Calculated properties

When the reaction TiCpCl3* + SiH3* → TiCpCl2* + SiH3Cl* on Si-terminated C49-TiSi2(021) (axes a < c < b) is calculated with rev-vdW-DF2 (remark: this method missed its lab check; an adsorbed state has a lower form, perhaps behind a barrier; a lower minimum lies just before the saddle; only an estimate, as no saddle converged), the activation energy relative to the separately adsorbed reactants is 1.26 eV.
We ran rev-vdW-DF2 on the reaction cyclo[C(O)CCHCHCHCH]* + O* → cyclo[C(O)CCCHCHCH]* + OH* on Ir(100) (remark: this method missed its lab check; the barrier may be too low, as DFT didn't follow the whole path) and found that its activation energy relative to the separately adsorbed reactants is 0.99 eV.
We ran rev-vdW-DF2 on the reaction AlH(CH3)2* + CuI* → AlH(CH3)2I* + Cu* on Al/Cu-terminated η2-CuAl(001) (axes b < c < a) (remark: this method missed its lab check) and found that its activation energy relative to the separately adsorbed reactants is 1.08 eV.
When the reaction MoO2Cl2* + Si* → MoO2Cl* + SiCl* on Si-terminated Mo3Si(110) precovered with 11.8 O per nm² (1.35 nm² cell) is calculated with rev-vdW-DF2 (remark: this method missed its lab check on clean surfaces' barriers; the surface itself rearranges; the layer rearranges into a higher form than its reference, and a lower one may exist; it may split as it lands; the layer has a lower arrangement that the search missed; the barrier may be too high, as the path starts above the reactants' lowest state), the activation energy relative to the separately adsorbed reactants is 3.57 eV.
When AlH3Cl* + Cu* ⟶ AlH2Cl* + CuH* on the mixed Al-Cu termination of the θ phase of CuAl2, (101) face is calculated with RPBE//rev-vdW-DF2 (remark: the saddle is only one stage's, and another may be higher; DFT didn't follow the whole path), the activation energy relative to the separately adsorbed reactants is 0.18 eV.
When chlorine-assisted abstraction H2O2* + Cl* → OOH* + HCl* on Rh(111) precovered with 6.0 Cl per nm² (1.01 nm² cell) is calculated with r2SCAN+rVV10//rev-vdW-DF2 (remark: the same calculation in rev-vdW-DF2 missed its lab check on clean surfaces' barriers; an adsorbed state may be short-lived; only an estimate, as no saddle converged; the slab's lower magnetic state isn't used; the top lies below the separated reactants or products), the activation energy relative to the separately adsorbed reactants is 0.99 eV and the reverse activation barrier from the separately adsorbed products is -0.10 eV.
When the reaction Ru(CH3)Cp(CO)2* + O* → Ru(CH2)Cp(CO)2* + OH* on Ru(0001) precovered with 10.1 O per nm² (1.59 nm² cell) is calculated with optB88-vdW//rev-vdW-DF2 (remark: the same calculation in rev-vdW-DF2 missed its lab check on clean surfaces' barriers; the barrier may be too high, as the path starts above the reactants' lowest state), the activation energy relative to the separately adsorbed reactants is 1.68 eV.
We ran r2SCAN+rVV10//rev-vdW-DF2 on the reaction Ta(N(CH3)2)4(NH)* + H* → Ta(N(CH3)2)3(NH)* + HN(CH3)2* on N-terminated ε-TaN(10-11) (remark: the same calculation in rev-vdW-DF2 missed its lab check) and found that its activation energy relative to the separately adsorbed reactants is 2.39 eV.
We ran rev-vdW-DF2 on hydrogen-assisted abstraction MoOCl4* + H* → MoOCl3* + HCl* on Mo(321) precovered with 10.8 H per nm² (1.11 nm² cell) (remark: this method missed its lab check on clean surfaces' barriers; it may split as it lands; close to its periodic image, so may depend on the cell's size; the path's real top is probably higher; only an estimate, as no saddle converged; further bonds break past the saddle) and found that its activation energy relative to the separately adsorbed reactants is 0.97 eV.
We ran rev-vdW-DF2 on the reaction CH3C(CH2)O* + O* → CH3C(CH)O* + OH* on W(110) (remark: this method missed its lab check) and found that its activation energy relative to the separately adsorbed reactants is 1.32 eV.
We ran r2SCAN+rVV10//rev-vdW-DF2 on *RuCl4 + *AlCl3 → *AlCl4 + *RuCl3 on the mixed Al/Ru-terminated RuAl(110) surface (remark: the same calculation in rev-vdW-DF2 missed its lab check; close to its periodic image, so may depend on the cell's size; only an estimate, as no saddle converged; the slab's lower magnetic state isn't used; further bonds break past the saddle; the top lies below the separated reactants or products) and found that its activation energy relative to the separately adsorbed reactants is 0.94 eV.
When the reaction NH3* + Cl* → NH2* + HCl* on Sc/Si-terminated ScSi(010) (axes c < a < b) is calculated with r2SCAN+rVV10//rev-vdW-DF2 (remark: the same calculation in rev-vdW-DF2 missed its lab check; freeing the products takes more than this barrier; the path's real top is probably higher; only an estimate, as no saddle converged; a reactant or product has no intact minimum), the activation energy relative to the separately adsorbed reactants is 1.91 eV.